Relaxed structures from a DFT study of Al on Si's site near the interface of Si3N4 on the polar faces of Al0.25Ga0.75N

They can include metastable forms and reference structures, such as a clean host or a free molecule. Learned potentials proposed many of the starting structures, and made any amorphous part.

A periodic cell (Al21Ga55H21N146Si49, net moment 1 μB), relaxed in r2SCAN:
292
Lattice="11.4786 0 0 -0.4415 11.4701 0 -0.3003 -0.2072 23.7841" pbc="T T T"
H 7.245 10.325 0.022
N 10.192 1.207 0.476
N 0.037 6.635 0.543
N 9.168 4.413 0.683
N 6.984 1.986 0.78
N 3.825 2.723 0.836
N 0.744 3.527 0.839
N 6.084 5.033 0.768
N 2.119 8.903 0.832
N 10.556 9.685 0.813
N 4.295 11.089 0.783
N 1.629 0.422 0.938
N 3.096 5.811 0.942
N 8.296 7.375 0.917
N 5.237 8.049 0.904
N 7.459 10.429 1.004
Ga 8.735 2.503 1.24
Ga 10.133 7.862 1.325
Al 9.242 10.972 1.304
Ga 6.528 0.285 1.423
Ga 3.35 0.901 1.435
Al 0.399 1.683 1.351
Ga 5.682 3.195 1.394
Ga 10.945 4.877 1.399
Ga 7.829 5.577 1.444
Al 4.757 6.275 1.445
Ga 1.786 7.055 1.369
Al 0.833 10.193 1.403
Ga 2.572 4.104 1.453
Ga 6.98 8.637 1.537
Ga 3.894 9.336 1.489
N 8.784 2.517 3.248
N 9.221 10.939 3.223
N 0.352 1.756 3.266
N 10.959 4.847 3.31
N 10.097 7.844 3.285
N 0.854 10.078 3.314
N 6.52 0.21 3.368
N 3.483 0.958 3.38
N 5.656 3.324 3.352
N 2.57 4.059 3.399
N 7.819 5.549 3.365
N 4.819 6.332 3.366
N 1.73 7.115 3.366
N 6.941 8.615 3.445
N 3.89 9.323 3.414
Ga 1.677 0.446 3.913
Ga 10.091 1.243 3.933
Ga 6.991 2.017 3.925
Ga 9.196 4.288 3.945
Al 3.036 5.831 3.917
Ga 10.541 9.651 3.92
Ga 3.896 2.756 3.982
Ga 0.8 3.519 3.959
Al 6.081 5.059 3.967
Ga -0.038 6.612 3.985
Ga 8.326 7.345 3.97
Al 5.209 8.081 4.006
Al 2.13 8.858 3.988
Ga 7.449 10.437 3.96
Ga 4.336 11.146 4.027
N 2.993 5.842 5.841
N 1.687 0.458 5.886
N 10.092 1.225 5.885
N 6.981 1.957 5.894
N 3.89 2.749 5.923
N 0.772 3.541 5.912
N 9.248 4.298 5.895
N 6.101 5.042 5.852
N -0.035 6.557 5.936
N 8.33 7.36 5.906
N 5.183 8.13 5.885
N 2.157 8.852 5.889
N 10.53 9.65 5.872
N 7.416 10.456 5.912
N 4.362 11.129 5.977
Al 6.54 0.213 6.522
Ga 0.379 1.735 6.549
Ga 8.755 2.495 6.503
Ga 5.664 3.257 6.526
Ga 2.566 4.05 6.516
Al 10.98 4.798 6.51
Ga 7.868 5.556 6.489
Ga 4.768 6.318 6.507
Al 1.719 7.094 6.482
Ga 10.108 7.872 6.523
Ga 6.969 8.644 6.492
Al 3.885 9.366 6.514
Ga 0.825 10.143 6.541
Ga 9.205 10.914 6.532
Ga 3.447 0.963 6.557
N 6.527 0.215 8.424
N 8.752 2.493 8.444
N 10.994 4.781 8.404
N 7.824 5.549 8.426
N 1.729 7.091 8.371
N 6.935 8.626 8.434
N 3.911 9.328 8.402
N 3.415 0.998 8.52
N 0.413 1.694 8.519
N 5.626 3.279 8.484
N 2.611 4.003 8.478
N 4.824 6.311 8.463
N 10.104 7.904 8.467
N 0.839 10.185 8.515
N 9.207 10.909 8.483
Ga 9.202 4.302 9.008
Al 6.101 5.028 9.037
Ga -0.034 6.592 9.005
Ga 8.304 7.363 9
Al 5.211 8.088 9.015
Ga 10.084 1.229 9.1
Ga 6.975 1.994 9.085
Al 3.895 2.752 9.099
Ga 0.844 3.508 9.122
Ga 3.023 5.81 9.086
Ga 2.147 8.853 9.107
Ga 7.418 10.409 9.071
Ga 4.302 11.131 9.059
Al 1.712 0.447 9.161
Ga 10.552 9.689 9.177
N 9.206 4.296 10.928
N 6.125 4.995 10.931
N -0.002 6.623 10.927
N 8.33 7.39 10.91
N 5.188 8.082 10.893
N 10.067 1.284 11.045
N 3.902 2.757 11
N 2.974 5.833 11.036
N 7.418 10.418 11.025
N 4.252 11.043 10.999
N 1.676 0.441 11.083
N 7.035 1.978 11.057
N 0.827 3.481 11.122
N 2.165 8.8 11.076
N 10.546 9.743 11.208
Ga 10.978 4.851 11.5
Ga 7.869 5.61 11.526
Ga 10.105 7.876 11.545
Ga 6.452 0.164 11.587
Al 0.349 1.696 11.647
Al 8.785 2.567 11.566
Ga 5.667 3.224 11.627
Ga 4.793 6.275 11.556
Ga 6.953 8.608 11.558
Al 3.914 9.262 11.598
Ga 3.462 0.959 11.709
Al 1.678 7.06 11.672
Ga 9.114 11.018 11.744
Ga 2.61 4.051 11.783
Ga 0.932 10.11 11.866
H 0.227 1.506 13.226
H 3.651 1.107 13.282
N 6.071 0.021 13.419
N 8.954 2.918 13.376
N 10.833 5.156 13.438
N 8.133 5.755 13.413
N 10.058 7.706 13.429
N 6.863 8.422 13.429
N 5.044 6.124 13.459
N 1.431 7.117 13.556
N 4.006 8.702 13.556
N 5.575 3.149 13.73
N 2.957 4.294 13.663
N 9.012 -0.026 13.799
H 0.014 4.471 13.841
N 1.521 9.809 13.822
H 6.552 3.391 13.939
Si 9.18 4.537 13.907
H 4.22 9.641 13.936
Al 8.333 7.501 14.036
Si 5.462 7.674 14.04
Si -0.155 6.77 14.134
Si 4.563 4.674 14.217
H 0.462 2.63 14.322
Si 2.369 8.345 14.327
H 9.306 10.951 14.357
Si 5.62 1.35 14.464
Si 6.936 11.148 14.471
Si 8.838 1.697 14.56
N 0.559 3.379 15.02
N 7.264 1.375 15.14
Si 2.177 3.908 15.129
Si 0.884 10.606 15.122
N 1.519 0.809 15.38
N 9.207 4.333 15.581
N 10.662 10.649 15.556
N 3.369 2.748 15.712
N 4.655 0.48 15.778
N 10.089 1.838 15.769
N 5.69 7.68 15.759
N 8.496 7.976 15.793
N 6.57 10.2 15.815
N 4.707 4.849 15.949
N -0.379 6.794 15.878
Si 10.611 3.459 16.031
N 2.802 8.055 16.018
Si -0.108 0.813 16.148
Si 3.018 1.186 16.145
H 9.059 5.144 16.168
N 1.946 5.26 16.255
Si 7.038 8.62 16.329
Si 4.537 3.357 16.844
Si 9.812 7.617 16.776
Si 4.373 7.945 16.756
N 1.289 10.04 16.762
Si 5.261 10.882 16.796
H 6.428 2.082 16.941
Si 0.496 5.753 17.022
Si 3.442 5.41 17.06
Si -0.358 10.213 17.179
N 4.235 9.591 17.399
N 11.061 4.213 17.473
Si 2.506 9.175 17.466
N 5.697 2.383 17.59
H 6.815 6.067 17.696
N 2.592 1.365 17.793
N 10.343 8.923 17.839
N -0.146 0.333 17.877
N 9.407 6.447 17.956
N 4.054 6.716 17.962
N 7.048 8.789 18.041
N 6.851 0.14 18.054
N 3.491 4.017 18.058
H 2.038 0.627 18.202
H 8.731 2.145 18.518
N 0.61 6.743 18.458
Si 7.93 6.012 18.654
Si 2.668 2.745 18.796
Si 7.362 10.374 18.76
Si 10.05 3.895 18.915
Si 5.912 1.293 19.024
N 9.63 2.215 18.989
N 8.347 4.443 19.2
Si 10.568 6.52 19.241
N 2.096 8.859 19.204
Si 10.352 0.695 19.288
N 8.976 10.678 19.377
Si 10.117 9.307 19.527
Si 6.492 8.139 19.595
Si 4.27 6.292 19.686
N 4.974 -0.051 19.825
N 1.294 3.036 19.826
Si 1.605 7.275 19.807
N 10.923 4.981 19.942
N 3.807 2.315 19.985
N 5.421 4.918 20.027
N 2.565 5.867 20.142
N 7.495 6.875 20.113
N 4.885 7.935 20.147
N 6.395 2.494 20.242
N 9.902 7.778 20.192
N 6.634 9.768 20.2
Si 7.103 4.063 20.299
N 2.137 0.329 20.368
Si 1.121 4.661 20.475
N -0.03 9.897 20.497
Si 1.713 10.074 20.453
Si 4.889 3.385 20.618
Si 3.768 0.755 20.658
Si 4.777 9.75 20.675
Si 1.121 1.606 20.911
N 10.981 0.949 21.005
H -0.387 10.714 21.008
Si 8.691 7.383 21.335
N 0.707 7.374 21.428
H 0.17 8.242 21.392
N 3.132 9.888 21.546
Si 7.257 10.105 21.792
N 8.361 0.295 22.023
N 7.342 4.336 22.04
N 0.771 4.836 22.19
N 9.543 6.036 22.225
N 8.204 8.756 22.192
N 4.065 0.954 22.337
N 4.499 3.661 22.273
N 5.524 10.159 22.282
H 7.559 0.839 22.362
Si 9.801 1.267 22.378
N 1.661 2.305 22.398
N 10.101 3.046 22.383
H 5.465 6.155 22.4
Si -0.166 6.248 22.507
Si 8.951 4.414 22.693
Si 5.758 4.763 22.799
Si 4.041 10.841 22.82
Si 3.415 2.425 22.9
Si 0.363 3.357 22.9
H 1.896 8.675 23.595
H 10.2 9.453 23.572
H 7.938 7.329 23.69
H 4.966 7.901 23.667

A periodic cell (Al21Ga55H21N146Si49, charge +1), relaxed in r2SCAN:
292
Lattice="11.4786 0 0 -0.4415 11.4701 0 -0.3003 -0.2072 23.7841" pbc="T T T"
H 7.224 10.323 0.031
N 10.194 1.205 0.473
N 0.041 6.633 0.54
N 9.171 4.41 0.683
N 6.985 1.985 0.782
N 3.826 2.722 0.835
N 0.746 3.525 0.836
N 6.086 5.032 0.768
N 2.123 8.902 0.832
N 10.558 9.683 0.812
N 4.294 11.091 0.789
N 1.631 0.42 0.939
N 3.099 5.811 0.943
N 8.299 7.373 0.921
N 5.24 8.049 0.907
N 7.458 10.427 1.008
Ga 8.737 2.5 1.235
Al 0.4 1.682 1.347
Ga 10.136 7.86 1.322
Al 9.243 10.97 1.298
Ga 6.528 0.286 1.425
Ga 3.351 0.902 1.434
Ga 5.683 3.195 1.39
Ga 2.575 4.103 1.449
Ga 10.949 4.875 1.395
Ga 7.831 5.574 1.442
Al 4.761 6.275 1.442
Ga 1.79 7.054 1.366
Al 0.835 10.191 1.399
Ga 6.983 8.634 1.541
Ga 3.897 9.335 1.489
N 8.787 2.516 3.246
N 9.224 10.937 3.22
N 0.355 1.755 3.264
N 10.963 4.846 3.308
N 10.1 7.842 3.286
N 0.857 10.076 3.313
N 6.522 0.21 3.372
N 3.485 0.958 3.38
N 5.659 3.325 3.351
N 2.575 4.058 3.397
N 7.823 5.548 3.367
N 4.823 6.332 3.366
N 1.734 7.114 3.366
N 3.893 9.322 3.416
N 6.945 8.615 3.452
Ga 1.68 0.444 3.905
Ga 10.094 1.241 3.925
Ga 6.994 2.018 3.918
Ga 9.2 4.285 3.938
Al 3.042 5.83 3.909
Ga 10.543 9.65 3.912
Ga 3.9 2.756 3.975
Ga 0.805 3.517 3.95
Al 6.084 5.058 3.964
Ga -0.033 6.61 3.978
Ga 8.33 7.343 3.966
Al 5.21 8.08 4.004
Al 2.133 8.858 3.984
Ga 7.453 10.439 3.955
Ga 4.338 11.145 4.022
N 3.002 5.842 5.839
N 1.692 0.454 5.882
N 10.096 1.222 5.881
N 6.985 1.961 5.892
N 3.896 2.748 5.921
N 0.781 3.538 5.907
N 9.253 4.296 5.894
N 6.106 5.044 5.854
N -0.029 6.555 5.937
N 8.333 7.36 5.912
N 5.184 8.13 5.887
N 2.16 8.851 5.889
N 10.533 9.647 5.869
N 7.421 10.46 5.912
N 4.364 11.129 5.976
Al 6.54 0.218 6.509
Ga 3.45 0.964 6.547
Ga 0.384 1.732 6.534
Ga 8.76 2.491 6.491
Ga 5.667 3.259 6.519
Ga 2.575 4.05 6.504
Al 10.988 4.792 6.495
Ga 7.874 5.552 6.477
Ga 4.774 6.319 6.504
Al 1.727 7.092 6.472
Ga 10.115 7.871 6.51
Ga 6.968 8.65 6.476
Al 3.887 9.369 6.509
Ga 0.826 10.141 6.529
Ga 9.212 10.913 6.522
N 6.526 0.225 8.415
N 8.759 2.488 8.438
N 11.008 4.77 8.394
N 7.837 5.547 8.427
N 1.74 7.087 8.368
N 6.931 8.64 8.43
N 3.912 9.332 8.406
N 3.417 0.999 8.515
N 0.417 1.687 8.506
N 5.633 3.288 8.483
N 2.627 4.007 8.469
N 4.836 6.316 8.473
N 10.107 7.897 8.469
N 0.833 10.177 8.512
N 9.216 10.905 8.484
Ga 8.296 7.373 8.948
Ga 9.218 4.29 8.981
Al 6.112 5.029 9.034
Ga -0.023 6.579 8.972
Al 5.21 8.095 9.004
Ga 7.421 10.431 9.043
Ga 4.304 11.14 9.05
Al 1.713 0.441 9.145
Ga 10.093 1.227 9.091
Ga 6.977 2.002 9.072
Al 3.904 2.751 9.095
Ga 0.869 3.492 9.095
Ga 3.034 5.807 9.082
Ga 2.145 8.853 9.092
Ga 10.553 9.682 9.173
N 9.234 4.291 10.919
N 6.167 5.014 10.946
N 0.002 6.601 10.902
N 8.299 7.421 10.877
N 5.198 8.102 10.908
N 10.074 1.279 11.042
N 7.037 1.994 11.043
N 3.915 2.759 10.995
N 2.998 5.844 11.046
N 7.418 10.453 11.005
N 4.258 11.054 10.997
N 1.664 0.42 11.058
N 0.869 3.458 11.093
N 2.161 8.798 11.069
N 10.531 9.697 11.263
Ga 11.031 4.809 11.448
Ga 7.928 5.626 11.437
Ga 10.092 7.827 11.472
Ga 6.951 8.661 11.467
Ga 6.443 0.212 11.571
Al 0.364 1.685 11.634
Al 8.785 2.557 11.559
Ga 4.819 6.285 11.552
Al 1.675 7.06 11.648
Al 3.898 9.282 11.574
Ga 3.445 0.962 11.709
Ga 5.673 3.233 11.651
Ga 2.641 4.048 11.788
Ga 9.118 11.028 11.758
Ga 0.93 10.11 11.864
H 0.242 1.509 13.212
H 3.529 1.047 13.267
N 8.61 6.02 13.322
N 9.815 7.198 13.308
N 6.146 0.008 13.433
N 8.908 2.907 13.368
N 10.969 4.998 13.408
N 5.175 6.182 13.459
N 1.343 7.144 13.529
N 6.846 8.721 13.48
N 3.97 8.721 13.556
N 5.575 3.204 13.669
N 2.98 4.374 13.668
H 0.134 4.298 13.801
N 1.503 9.803 13.818
N 8.469 11.342 13.793
H 6.55 3.377 13.94
Si 9.314 4.483 13.876
H 4.108 9.669 13.947
Si -0.157 6.603 14.135
Si 5.396 7.741 14.079
Al 8.259 7.659 14.124
Si 4.61 4.693 14.209
Si 6.889 10.501 14.155
Si 2.313 8.341 14.339
H 0.529 2.553 14.385
H 9.24 10.936 14.369
Si 5.77 1.276 14.57
Si 8.697 1.659 14.609
N 0.606 3.321 15.065
Si 2.215 3.905 15.134
Si 0.883 10.604 15.124
N 7.205 1.67 15.313
N 1.519 0.797 15.378
N 9.253 4.357 15.542
N 10.661 10.626 15.549
N 10.069 1.814 15.72
N 3.396 2.741 15.693
N 4.663 0.446 15.768
N 5.707 7.693 15.767
N 8.51 8.059 15.826
N 6.563 10.191 15.794
N 4.718 4.857 15.944
N -0.4 6.766 15.857
Si 10.617 3.419 16.026
N 2.803 8.046 16.002
Si -0.127 0.799 16.128
Si 3.03 1.182 16.131
H 9.148 5.175 16.126
N 1.947 5.261 16.249
Si 7.03 8.645 16.408
Si 4.555 3.35 16.838
Si 9.832 7.622 16.798
Si 4.365 7.94 16.765
N 1.292 10.027 16.756
Si 5.277 10.891 16.785
H 6.435 2.104 16.933
Si 0.493 5.724 17.029
Si 3.446 5.403 17.06
Si -0.352 10.213 17.181
N 4.242 9.583 17.391
N 11.045 4.198 17.465
Si 2.511 9.18 17.479
N 5.687 2.366 17.602
H 6.809 6.075 17.702
N 2.6 1.359 17.779
N 10.36 8.919 17.847
N -0.153 0.331 17.864
N 3.491 4.01 18.044
N 9.396 6.448 17.95
N 4.056 6.712 17.959
N 6.852 0.12 18.058
N 7.054 8.784 18.084
H 2.037 0.625 18.183
N 0.602 6.735 18.445
H 8.739 2.13 18.473
Si 7.923 6.008 18.663
Si 2.673 2.736 18.787
Si 7.363 10.378 18.793
Si 10.041 3.883 18.914
Si 5.91 1.289 19.021
N 9.62 2.204 18.978
N 8.344 4.439 19.197
Si 10.563 6.51 19.243
N 2.092 8.855 19.205
Si 10.352 0.693 19.286
N 8.982 10.671 19.382
Si 10.121 9.304 19.539
Si 6.49 8.133 19.636
Si 4.27 6.283 19.691
N 4.974 -0.06 19.827
N 1.295 3.03 19.814
Si 1.601 7.268 19.804
N 10.921 4.97 19.934
N 3.807 2.311 19.982
N 5.42 4.912 20.022
N 2.561 5.86 20.128
N 7.497 6.866 20.125
N 6.396 2.484 20.246
N 9.899 7.77 20.19
N 4.879 7.929 20.157
N 6.633 9.765 20.224
Si 7.104 4.051 20.302
N 2.137 0.325 20.362
Si 1.121 4.65 20.47
N -0.029 9.893 20.508
Si 1.714 10.071 20.46
Si 4.889 3.378 20.618
Si 3.768 0.752 20.656
Si 4.773 9.753 20.688
Si 1.123 1.603 20.905
N 10.981 0.949 20.997
H -0.385 10.714 21.013
Si 8.696 7.376 21.345
N 0.706 7.366 21.419
H 0.174 8.237 21.389
N 3.129 9.884 21.552
Si 7.257 10.102 21.813
N 8.362 0.292 22.026
N 7.343 4.332 22.039
N 0.772 4.83 22.183
N 9.547 6.03 22.225
N 8.208 8.751 22.199
H 7.557 0.843 22.349
N 4.063 0.952 22.336
N 4.5 3.659 22.272
N 5.52 10.156 22.296
Si 9.801 1.265 22.377
N 1.661 2.301 22.393
N 10.101 3.042 22.38
H 5.464 6.152 22.398
Si -0.162 6.242 22.506
Si 8.952 4.409 22.693
Si 5.759 4.761 22.798
Si 4.037 10.842 22.827
Si 3.415 2.423 22.898
Si 0.364 3.352 22.897
H 1.902 8.674 23.595
H 10.203 9.449 23.571
H 7.938 7.328 23.694
H 4.972 7.903 23.67

A periodic cell (Al21Ga55H21N146Si49, charge +1), relaxed in r2SCAN:
292
Lattice="11.4786 0 0 -0.4415 11.4701 0 -0.3003 -0.2072 23.7841" pbc="T T T"
H 7.242 10.322 0.022
N 10.193 1.207 0.472
N 0.037 6.636 0.54
N 9.168 4.412 0.681
N 6.983 1.985 0.775
N 3.826 2.723 0.835
N 0.743 3.527 0.838
N 6.083 5.032 0.766
N 2.12 8.904 0.83
N 10.556 9.685 0.81
N 4.294 11.091 0.782
N 1.63 0.425 0.946
N 8.296 7.374 0.915
N 5.236 8.049 0.901
N 3.091 5.81 0.955
N 7.458 10.428 1.002
Ga 8.733 2.502 1.243
Ga 10.13 7.864 1.328
Al 9.241 10.971 1.306
Ga 6.531 0.285 1.427
Ga 3.357 0.902 1.442
Al 0.392 1.687 1.355
Ga 5.684 3.194 1.398
Ga 10.943 4.877 1.402
Ga 7.83 5.577 1.446
Al 4.766 6.278 1.447
Ga 1.777 7.062 1.375
Al 0.831 10.188 1.405
Ga 2.568 4.093 1.459
Ga 6.98 8.636 1.54
Ga 3.896 9.336 1.491
N 8.784 2.516 3.246
N 9.221 10.939 3.222
N 0.353 1.756 3.266
N 10.959 4.847 3.31
N 10.097 7.844 3.285
N 0.855 10.08 3.312
N 6.52 0.21 3.368
N 3.482 0.958 3.381
N 5.656 3.322 3.352
N 2.57 4.061 3.399
N 7.818 5.548 3.364
N 4.815 6.33 3.364
N 1.731 7.113 3.364
N 6.941 8.614 3.445
N 3.89 9.323 3.413
Ga 1.677 0.446 3.921
Ga 10.09 1.241 3.935
Ga 6.992 2.015 3.93
Ga 9.195 4.287 3.948
Al 3.036 5.831 3.926
Ga 10.54 9.651 3.922
Ga 3.898 2.756 3.986
Ga 0.798 3.519 3.963
Al 6.081 5.057 3.97
Ga -0.04 6.611 3.987
Ga 8.326 7.344 3.972
Al 5.209 8.081 4.008
Al 2.131 8.86 3.99
Ga 7.449 10.436 3.963
Ga 4.337 11.146 4.03
N 2.993 5.841 5.845
N 1.687 0.458 5.889
N 10.092 1.226 5.885
N 6.981 1.957 5.896
N 3.888 2.75 5.926
N 0.772 3.541 5.914
N 9.247 4.298 5.896
N 6.1 5.042 5.853
N -0.035 6.557 5.936
N 8.33 7.358 5.905
N 5.184 8.128 5.886
N 2.157 8.85 5.889
N 10.53 9.649 5.872
N 7.416 10.455 5.912
N 4.361 11.129 5.978
Al 6.54 0.211 6.523
Ga 8.756 2.495 6.505
Ga 5.664 3.257 6.528
Ga 2.564 4.05 6.521
Al 10.979 4.798 6.513
Ga 7.869 5.557 6.492
Ga 4.769 6.319 6.51
Al 1.717 7.094 6.486
Ga 10.107 7.871 6.524
Ga 6.971 8.642 6.495
Al 3.885 9.365 6.516
Ga 0.825 10.142 6.543
Ga 9.205 10.914 6.532
Ga 3.447 0.962 6.559
Ga 0.379 1.735 6.553
N 6.528 0.212 8.425
N 8.753 2.493 8.445
N 10.992 4.782 8.407
N 7.824 5.55 8.428
N 1.727 7.09 8.375
N 6.937 8.622 8.437
N 3.912 9.327 8.405
N 3.415 0.998 8.523
N 0.413 1.695 8.523
N 5.625 3.277 8.486
N 2.609 4.002 8.484
N 4.822 6.31 8.467
N 10.102 7.902 8.466
N 0.84 10.185 8.515
N 9.207 10.91 8.482
Ga 9.199 4.302 9.011
Al 6.101 5.027 9.034
Ga -0.039 6.593 9.011
Ga 8.307 7.36 9.009
Al 5.212 8.087 9.014
Ga 10.084 1.228 9.101
Ga 6.977 1.991 9.081
Al 3.894 2.75 9.097
Ga 0.839 3.509 9.124
Ga 3.021 5.81 9.084
Ga 2.146 8.852 9.105
Ga 7.421 10.406 9.068
Ga 4.302 11.129 9.057
Al 1.71 0.447 9.162
Ga 10.552 9.686 9.173
N 9.2 4.294 10.932
N 6.121 4.994 10.929
N -0.005 6.624 10.931
N 8.333 7.385 10.922
N 5.189 8.08 10.896
N 10.069 1.284 11.047
N 3.901 2.755 11.006
N 2.975 5.831 11.043
N 7.422 10.414 11.023
N 4.253 11.041 10.999
N 1.677 0.442 11.088
N 7.035 1.974 11.057
N 0.825 3.486 11.132
N 2.164 8.796 11.078
N 10.548 9.746 11.193
Ga 10.967 4.856 11.508
Ga 7.863 5.606 11.543
Ga 4.796 6.274 11.544
Ga 6.456 0.159 11.577
Al 8.787 2.565 11.567
Ga 5.673 3.223 11.611
Ga 10.107 7.883 11.576
Ga 6.958 8.606 11.556
Al 3.913 9.26 11.593
Ga 3.464 0.952 11.708
Al 0.349 1.698 11.651
Al 1.672 7.058 11.67
Ga 9.122 11.013 11.736
Ga 2.611 4.047 11.762
Ga 0.924 10.107 11.854
H 0.235 1.52 13.234
H 3.668 1.112 13.284
N 6.082 0.011 13.413
N 8.951 2.913 13.379
N 10.797 5.174 13.44
N 8.054 5.722 13.433
N 10.076 7.775 13.449
N 6.868 8.412 13.43
N 5.032 6.121 13.461
N 1.436 7.094 13.561
N 4.005 8.693 13.557
N 5.588 3.142 13.743
N 2.986 4.293 13.681
N 9.021 -0.033 13.797
H -0.023 4.492 13.843
N 1.52 9.796 13.822
H 6.571 3.381 13.929
Si 9.142 4.542 13.907
H 4.214 9.634 13.935
Al 8.358 7.479 14.017
Si 5.464 7.681 14.042
Si -0.186 6.802 14.121
Si 4.607 4.66 14.232
H 0.463 2.654 14.31
Si 2.366 8.334 14.321
H 9.316 10.938 14.349
Si 5.644 1.342 14.449
Si 6.949 11.137 14.462
Si 8.848 1.689 14.554
N 0.555 3.4 15.016
N 7.274 1.361 15.141
Si 2.156 3.941 15.149
Si 0.878 10.598 15.117
N 1.523 0.805 15.372
N 9.196 4.335 15.585
N 10.66 10.654 15.557
N 3.342 2.778 15.724
N 4.659 0.498 15.766
N 10.095 1.843 15.767
N 5.686 7.674 15.76
N 8.489 7.958 15.791
N 6.566 10.191 15.808
N -0.378 6.8 15.88
Si 10.601 3.468 16.027
N 4.727 4.849 15.961
N 2.804 8.051 16.021
Si -0.107 0.815 16.144
Si 3.021 1.187 16.123
H 9.039 5.147 16.168
N 1.954 5.28 16.269
Si 7.04 8.608 16.325
Si 9.81 7.616 16.772
Si 4.375 7.947 16.758
N 1.284 10.037 16.759
Si 5.266 10.89 16.785
H 6.436 2.079 16.94
Si 4.552 3.363 16.851
Si 0.486 5.766 17.022
Si 3.454 5.419 17.07
Si -0.363 10.214 17.177
N 4.226 9.601 17.381
N 11.064 4.217 17.471
Si 2.498 9.176 17.468
N 5.695 2.371 17.585
H 6.819 6.066 17.695
N 2.593 1.37 17.776
N 10.338 8.924 17.838
N -0.136 0.336 17.877
N 6.844 0.135 18.049
N 9.411 6.451 17.962
N 4.063 6.722 17.968
N 7.042 8.788 18.038
H 1.974 0.658 18.14
N 3.495 4.015 18.055
H 8.732 2.149 18.522
N 0.61 6.748 18.464
Si 7.934 6.011 18.653
Si 2.671 2.739 18.796
Si 7.361 10.372 18.758
Si 10.053 3.897 18.91
Si 5.906 1.287 19.029
N 9.635 2.217 18.985
N 8.354 4.444 19.201
Si 10.568 6.527 19.247
N 2.101 8.859 19.202
Si 10.355 0.698 19.286
N 8.975 10.683 19.37
Si 10.114 9.313 19.523
Si 6.496 8.142 19.595
Si 4.277 6.296 19.694
N 4.977 -0.06 19.824
N 1.306 3.037 19.828
Si 1.608 7.276 19.811
N 10.936 4.983 19.938
N 3.829 2.304 19.962
N 5.423 4.915 20.018
N 2.57 5.867 20.139
N 7.499 6.876 20.112
N 6.402 2.493 20.235
N 9.9 7.784 20.197
N 4.888 7.936 20.15
N 6.637 9.769 20.2
Si 7.112 4.061 20.3
N 2.139 0.333 20.355
Si 1.713 10.076 20.448
Si 1.132 4.662 20.478
N -0.029 9.898 20.492
Si 4.894 3.382 20.615
Si 3.77 0.749 20.655
Si 4.78 9.747 20.68
Si 1.121 1.603 20.911
N 10.982 0.947 21.002
H -0.388 10.713 21.007
Si 8.69 7.383 21.342
N 0.705 7.373 21.424
H 0.174 8.245 21.392
N 3.13 9.891 21.542
Si 7.257 10.107 21.794
N 8.361 0.296 22.022
N 7.342 4.334 22.038
N 0.776 4.835 22.19
N 9.546 6.032 22.219
N 8.201 8.756 22.194
N 4.065 0.955 22.332
N 4.497 3.659 22.267
N 5.523 10.16 22.281
H 7.56 0.839 22.369
Si 9.801 1.266 22.381
N 1.661 2.3 22.398
N 10.103 3.046 22.378
H 5.462 6.149 22.393
Si -0.165 6.247 22.51
Si 8.952 4.411 22.694
Si 5.759 4.76 22.8
Si 4.041 10.842 22.822
Si 3.416 2.423 22.901
Si 0.362 3.355 22.9
H 1.897 8.674 23.593
H 10.199 9.452 23.57
H 7.935 7.328 23.69
H 4.968 7.903 23.665
